Calculations on BiLiTe2 in No. 166 with rev-vdW-DF2 yield a calculated band gap of 1.03 eV.
Calculations on Mo2W2B3 in No. 44 with DFT (r2SCAN) yield a calculated band gap of 0.00 eV.